Calculated properties

* Cs2KLaI6 in Fm-3m, #225: r²SCAN (remark: doubtful) hole mass (harmonic mean over directions) 1.411 m_e
* InAl6P6As in R3m, #160: r²SCAN hole mass (harmonic mean over directions) 0.410 m_e
* Mg3Cd3Se5Te in P3m1, #156: mBJ hole mass (harmonic mean over directions) 0.457 m_e
* RbBaSrO6I in R3, #146: WC (remark: doubtful) hole mass (harmonic mean over directions) 3.198 m_e
* K4AgCl5 in R-3m, #166: optPBE-vdW (remark: doubtful) hole mass (harmonic mean over directions) 2.575 m_e
* NaLiSn2F6 in R3, #146: r²SCAN (remark: doubtful) hole mass (harmonic mean over directions) 2.647 m_e, shear modulus (Hill average) 9.15 GPa, Young's modulus (Hill average) 24.23 GPa, elastic constant C11 43.69 GPa, elastic constant C12 25.14 GPa
* YHgO6I in P312, #149: PBEsol hole mass (harmonic mean over directions) 2.330 m_e, shear modulus (Hill average) 44.62 GPa, Young's modulus (Hill average) 120.1 GPa, elastic constant C11 215.9 GPa, elastic constant C12 141.9 GPa
* Al4Ga2Sb5As in R3, #146: PBEsol hole mass (harmonic mean over directions) 0.153 m_e, shear modulus (Hill average) 30.69 GPa, Young's modulus (Hill average) 77.82 GPa, elastic constant C11 101.3 GPa, elastic constant C12 37.81 GPa, elastic constant C13 26.68 GPa
* TaNb2N5 in Cmc2_1, #36: AM05 hole mass (harmonic mean over directions) 0.539 m_e
* Ti2Si3C5 in Imm2, #44: r²SCAN (remark: doubtful) hole mass (harmonic mean over directions) 0.773 m_e
* Cs2SrSn2Se4 in C2/m, #12: optB88-vdW hole mass (harmonic mean over directions) 0.702 m_e, shear modulus (Hill average) 9.97 GPa, Young's modulus (Hill average) 25.76 GPa, Poisson's ratio (Hill average) 0.292, longitudinal speed of sound in a polycrystal 2.723 km/s, transverse speed of sound in a polycrystal 1.475 km/s
* Sr2MgS3 in P-3m1, #164: LDA hole mass (harmonic mean over directions) 0.468 m_e
* ScInAl2N4 in P-4m2, #115: mTASK hole mass (harmonic mean over directions) 0.977 m_e
* KB2TaO6 in R-3: r²SCAN (remark: doubtful) hole mass (harmonic mean over directions) 3.853 m_e
* Ga2SSe2 in Cm, #8: r²SCAN hole mass (harmonic mean over directions) 0.818 m_e
* Mg2CdZnO4 in I-42m, #121: PBEsol+D3(BJ)+U hole mass (harmonic mean over directions) 0.718 m_e
* BaCaAuAs in F-43m: PBEsol hole mass (harmonic mean over directions) 0.249 m_e, shear modulus (Hill average) 20.13 GPa, Young's modulus (Hill average) 52.98 GPa, elastic constant C11 94.69 GPa, elastic constant C12 24.67 GPa
* Mg2AsSbO6 in R-3, #148: EV93 hole mass (harmonic mean over directions) 1.288 m_e
* MgGe2I6 in C2/m, #12: rVV10 (remark: doubtful) hole mass (harmonic mean over directions) 0.987 m_e
* Au2Al2STeSe2 in C2, #5: r²SCAN hole mass (harmonic mean over directions) 0.680 m_e
* Rb2Cs2ThO4 in C2/m, #12: mBEEF (remark: doubtful) hole mass (harmonic mean over directions) 2.411 m_e
* Cs2AlVTe4 in C2: HSE12s hole mass (harmonic mean over directions) 1.926 m_e, largest spin moment on one atom 2.100 μB, energy of mixing from CsVTe2 and CsAlTe2 in the C2/c structure -18.60 meV/atom
* TeSeO6 in Pnn2, #34: r2SCAN+D3(BJ) hole mass (harmonic mean over directions) 2.310 m_e
* B2NP in P-4m2, #115: GFN1-xTB (tight binding) hole mass (harmonic mean over directions) 0.402 m_e, shear modulus (Hill average) 190.8 GPa, Young's modulus (Hill average) 450.6 GPa, elastic constant C11 512.4 GPa, elastic constant C12 48.36 GPa
* Mg2PbSiPAs3 in P1, #1: r²SCAN hole mass (harmonic mean over directions) 0.249 m_e
* Li2ScBO4 in I-4, #82: r²SCAN (remark: doubtful) hole mass (harmonic mean over directions) 3.553 m_e
* Mg4SO3 in Amm2, #38: PBEsol (remark: doubtful) hole mass (harmonic mean over directions) 0.732 m_e
* CaZn4O5 in C2/m: PBEsol (remark: doubtful) hole mass (harmonic mean over directions) 0.844 m_e
* FrYO2 in P6_3/mmc, #194: LDA hole mass (harmonic mean over directions) 0.775 m_e
* Pb4MgTeSe4 in I4/m: r²SCAN hole mass (harmonic mean over directions) 0.292 m_e
* Ba4H4At3I in I4mm, #107: optB86b-vdW hole mass (harmonic mean over directions) 0.597 m_e
* Sn3SbO4F3 in R3, #146: r²SCAN hole mass (harmonic mean over directions) 2.263 m_e